According to r2SCAN, a substitutional N dopant complexed with an O interstitial in silicon (charge +1, Cs symmetry, local vibrational mode: the 3rd highest of 3) has a fraction of the mode's kinetic energy localized on the defect's N atom of 0.65, a fractional contribution to the mode kinetic energy from a Si neighbour 1.65 Å away from the O of the defect of 0.11, a fractional contribution to the mode kinetic energy from a Si neighbour 1.61 Å away from the O of the defect of 0.06, a fractional contribution to the mode kinetic energy from a Si neighbour 1.96 Å away from the N of the defect of 0.06, a mode KE fraction on one Si at 2.08 Å from defect N (higher of 2 values) of 0.02 and a squared amplitude of the normalised mass-weighted eigenvector on a Si atom 2.08 Å from the defect N, smaller of 2 such values of 0.02.
At the r2SCAN level, P on Ga's site in wurtzite GaN in P63mc (charge +2, C3v symmetry, local vibrational mode: the 4th highest of 5, 2-fold degenerate, in a phonon gap) shows a fraction of the mode's kinetic energy localized on the defect's P atom of 0.29, a mode kinetic energy fraction on N at 1.69 Å from the defect P atom (higher value of 2 such neighbors) of 0.10, a mode kinetic energy fraction on N at 1.70 Å from the defect P atom (higher value of 2 such neighbors) of 0.09, a kinetic energy distribution (KED) fraction for the more weakly contributing of 2 N atoms located 1.69 Å from the defect P of 0.09 and a kinetic energy distribution (KED) fraction for the more weakly contributing of 2 N atoms located 1.70 Å from the defect P of 0.07.
At the r2SCAN level, C on O's site next to Sc on Hf's site in monoclinic HfO2 in P21/c (charge +2, at a 3-fold site of O, C1 symmetry, local vibrational mode: the 2nd highest of 2, mainly a stretch of O-C) (remark: may lie within the host's longitudinal optical band) shows a fraction of the mode's kinetic energy localized on the defect's C atom of 0.59, a squared amplitude of the normalised mass-weighted eigenvector on one O atom at a distance of 1.44 Å from the defect C of 0.28 and a squared amplitude of the normalised mass-weighted eigenvector on one O atom at a distance of 1.37 Å from the defect C of 0.04.
According to r2SCAN, a N-for-C substitution complexed with a H interstitial in 4H-silicon carbide in No. 186 (4H polytype, charge 0, Cs symmetry, local vibrational mode: the 4th highest of 4, in a phonon gap) has a fraction of the mode's kinetic energy localized on the defect's N atom of 0.66, a fractional contribution to the mode kinetic energy from a Si neighbour 1.84 Å away from the N of the defect of 0.09, a fractional contribution to the mode kinetic energy from a Si neighbour 1.85 Å away from the N of the defect of 0.07 and an angle of the mode eigenvector to the crystallographic c axis at the defect's nitrogen atom of 36 °.
At the r2SCAN level, a B-for-Si substitution complexed with a Cu interstitial in alpha-quartz silicon dioxide (charge +1, C1 symmetry, local vibrational mode: the 3rd highest of 3, in a phonon gap) shows a squared amplitude of the normalised mass-weighted eigenvector on one O atom at a distance of 1.59 Å from the defect B of 0.05, a mode kinetic energy fraction on the 3rd-largest contributor of 3 nearby Si atoms of 0.02 and an angle of the mode eigenvector to the crystallographic c axis at the defect's boron atom of 32 °.
At the r2SCAN level, Al on Si's site next to C on Si's site in β-Si3N4 in P63/m (charge 0, C1 symmetry, local vibrational mode: the 3rd highest of 3, mostly of atoms other than the defect's C, in a phonon gap) (remark: may lie within the host's longitudinal optical band) shows a squared amplitude of the normalised mass-weighted eigenvector on one N atom at a distance of 1.36 Å from the defect C of 0.30, a squared amplitude of the normalised mass-weighted eigenvector on one N atom at a distance of 1.39 Å from the defect C of 0.23, a squared amplitude of the normalised mass-weighted eigenvector on one N atom at a distance of 1.41 Å from the defect C of 0.11, a fraction of the mode's kinetic energy on a nearby Si atom (larger contribution of 2 such atoms) of 0.07, a fraction of the mode's kinetic energy localized on the defect's C atom of 0.07 and a fraction of the mode's kinetic energy on a nearby Si atom (smaller contribution of 2 such atoms) of 0.06.
At the r2SCAN level, a N-for-O substitution complexed with a Ga interstitial in beta-gallia (charge +2, at a 3-fold site of O and a 4-fold site of Ga, C1 but nearly Cs symmetry, local vibrational mode: the only one, mainly a stretch of Ga-N) shows a fraction of the mode's kinetic energy localized on the defect's N atom of 0.78 and a fractional contribution to the mode kinetic energy from a Ga neighbour 1.80 Å away from the N of the defect of 0.07.
At the r2SCAN level, a F-for-O substitution complexed with a H interstitial in hafnium orthosilicate in No. 141 (charge 0, C1 symmetry, local vibrational mode: the 3rd highest of 4, mostly of atoms other than the defect's H and F, in a phonon gap) shows a fractional contribution to the mode kinetic energy from a Si neighbour 1.45 Å away from the H of the defect of 0.24, a fraction of the mode's kinetic energy on a nearby O atom (larger contribution of 2 such atoms) of 0.23, a fraction of the mode's kinetic energy on a nearby O atom (smaller contribution of 2 such atoms) of 0.15 and a fraction of the mode's kinetic energy localized on the defect's H atom of 0.10.
According to r2SCAN, a La-for-Al substitution complexed with an O interstitial in α-aluminium oxide in No. 167 (charge +1, C1 symmetry, local vibrational mode: the only one, mainly a stretch of O-O) has a fraction of the mode's kinetic energy localized on the defect's O atom of 0.49, a fraction of the mode's kinetic energy on one O atom 1.35 Å from the defect O atom of 0.47 and an angle of the mode eigenvector to the crystallographic c axis at the defect's oxygen atom of 77 °.